Computed values

- alpha-cristobalite SiO$_{2}$ (101) surface carrying 4.9 × 10¹⁴ single silanols/cm², band of the Si-O stretch of OH bonded to Hf and Si (mixed with the motion of the slab's own bonds; one mode per cell) at the reacting site after the step Hf-O-H* + SiH3(NiPr2) → Hf-O-SiH3* + HNiPr2 (earlier: HfCl4 binds at O-H and loses Cl as HCl, then H2O replaces the grafted group's Cl with OH, releasing HCl (three times)), cell area 1.6 nm²: rev-vdW-DF2 (remark: the product may have lower forms) mean length of the stretching bonds 1.682 Å
- Si(001)-2x1 with a chemisorbed H layer, band of the Ge-H stretch of GeH2 bonded to two Si (the higher in wavenumber of 2 such; one mode per cell) at the reacting site before the step H* + H* → H2(g) (with both atoms from the first of two neighbouring top atoms that aren't dimerised (SiH-H and GeH-H); each site atom also has an outer H), cell area 2.4 nm²: rev-vdW-DF2 mean length of the stretching bonds 1.544 Å
- uncovered (0001) face of ruthenium, band of the O-H stretch of OH bonded to three Ru (one mode per cell) at the reacting site after the step H2O → OH* + H* (H2O dissociates at a bond to H), cell area 1.0 nm²: r2SCAN+rVV10 (remark: the product may have lower forms) mean length of the stretching bonds 0.963 Å, Cartesian force constant between the bond's two atoms (along the bond) 49.1 eV/Å²
- NH$_{2}$/H-terminated AlN(10$\bar{1}$0) (one NH$_{2}$ on each surface Al, one H on each surface N), band of the antisymmetric Al-N stretch of NH bonded to three Al (mixed with the skeletal bend at NH bonded to three Al; one mode per cell) at the reacting site after the step N-H* + HfCl4 → N-HfCl3* + HCl, cell area 0.9 nm²: rev-vdW-DF2 (remark: the product may have lower forms) mean length of the stretching bonds 1.882 Å
- a-Al$_{2}$O$_{3}$ surface at a coverage of 7.2 OH/nm², band of the antisymmetric C-H stretch of CH3 bonded to Si (6 modes per cell) at the reacting site after the step O-H* + SiMe3(NMe2) → O-SiMe3* + HNMe2, cell area 1.1 nm²: PBEsol (remark: one small patch, and a learned potential made the glass; the product may have lower forms) mean length of the stretching bonds 1.104 Å
- β-Si3N4(0001) with 6.0 NH2 and 6.0 NH per nm², band of the C-H stretch of CH3 bonded to N (the highest in wavenumber of 3 such; one mode per cell) at the reacting site after the step N-H* + HfCp(NMe2)3 → N-Hf(C5H5)(NMe2)2* + HNMe2, 1.5 nm² cell: PBEsol (remark: the product may have lower forms) mean length of the stretching bonds 1.099 Å
- hydroxylated ($\bar{1}$11) surface of monoclinic HfO$_{2}$ with 2.3 terminal OH/nm² and 2.3 bridging OH/nm², band of the symmetric C-H stretch of CH3 bonded to N (2 modes per cell) at the reacting site after the step O-H* + SiMe2(NMe2)2 → O-SiMe2(NMe2)* + HNMe2, cell area 1.3 nm²: rev-vdW-DF2 (remark: the product may have lower forms) mean length of the stretching bonds 1.105 Å
- ZnO(10$\bar{1}$0) (wurtzite, hydroxylated, terminal OH 3.0/nm², bridging OH 3.0/nm², H$_{2}$O 3.0/nm²), band of the Zn-O stretch of OH bonded to Zn (mixed with the torsion of OH bonded to Zn; 4 modes per cell), cell area 1.3 nm²: rev-vdW-DF2 mean length of the stretching bonds 1.946 Å
- Si$_{0.5}$Ge$_{0.5}$(100)-(2×1):H (one H bonded to each dimer atom), band of the symmetric Hf-Cl stretch of Cl bonded to Hf (one mode per cell) at the reacting site after the step Si-H* + HfCl4 → Si-HfCl3* + HCl, cell area 1.2 nm²: rev-vdW-DF2 (remark: one random arrangement of the alloy; the product may have lower forms) mean length of the stretching bonds 2.316 Å
- clean Si0.25Ge0.75(001)-2×1, band of the Si-Si stretch of SiH3 bonded to Si (mixed with the motion of the slab's own bonds; one mode per cell) at the reacting site after the step SiH4(g) → SiH3* + H* (at the two atoms of one dimer (bare Si and bare Si)), cell area 2.5 nm²: r2SCAN+rVV10 (remark: the product may have lower forms) mean length of the stretching bonds 2.331 Å, Cartesian force constant between the bond's two atoms (along the bond) 9.3 eV/Å², share of the named motion in the band 70 %